At the r²SCAN level, a neutral Zr vacancy ($\mathrm{V_{Zr}}$) in SrZrO$_3$ (C2/m, monoclinic) (40-atom cell) shows a M$_{tot}$ per cell of 4 μ_B and a largest single-site spin moment (m$_{max}$) of 0.851 μ_B.

According to SCAN+rVV10, Au substituting for Sn in rutile SnO2 (P42/mnm) (1 in 8) (remark: doubtful) has a M$_{tot}$ per cell of 0.500 μ_B and a largest single-site spin moment (m$_{max}$) of 0.215 μ_B.

At the EV93 level, Rh at the Mg position ($\mathrm{Rh_{Mg}}$) in Mg$_2$C (Fm$\bar{3}$m, cubic) (2.5% Rh) (remark: doubtful: the cell's symmetry or starting geometry may have kept it from a lower structure) shows a M$_{tot}$ per cell of 2.992 μ_B and a largest single-site spin moment (m$_{max}$) of 1.132 μ_B.

At the r2SCAN+rVV10 level, Au at the vanadium position ($\mathrm{Au_{V}}$) in MgVO$_3$ (Cmcm, orthorhombic) (25% Au) shows a M$_{tot}$ per cell of 2 μ_B and a largest single-site spin moment (m$_{max}$) of 0.741 μ_B.

At the r2SCAN+D3(BJ)-ATM level, As at the O position ($\mathrm{As_{O}}$) (site 6 of 8) in LaTiNO$_2$ (P1, triclinic) (12.5% As) (remark: doubtful: the moment doesn't fit the electron count, so bands are partly filled on this k-mesh) shows a M$_{tot}$ per cell of 0.875 μ_B and a largest single-site spin moment (m$_{max}$) of 0.352 μ_B.

According to GGA-PBEsol, Hg at the Al position ($\mathrm{Hg_{Al}}$) (site 1 of 2) in ordered In$_{0.75}$Al$_{0.25}$N (Pm, monoclinic) (1 in 4) (remark: doubtful) has a M$_{tot}$ per cell of 0.281 μ_B and a largest single-site spin moment (m$_{max}$) of 0.102 μ_B.

At the HSE level, Ag at the Pd position ($\mathrm{Ag_{Pd}}$) (site 1 of 2) in D022 VPd$_3$ (1 in 24) (remark: doubtful) shows a M$_{tot}$ per cell of 9.146 μ_B.

At the GGA-PBEsol level, Ge substituting for Al (site 3 of 7) in Al7As2Sb5 (R3m) (1 in 21) (remark: doubtful: it relaxed to a cell whose proportions differ from the given one's by over 8%) shows a M$_{tot}$ per cell of 0.326 μ_B and a largest single-site spin moment (m$_{max}$) of 0.036 μ_B.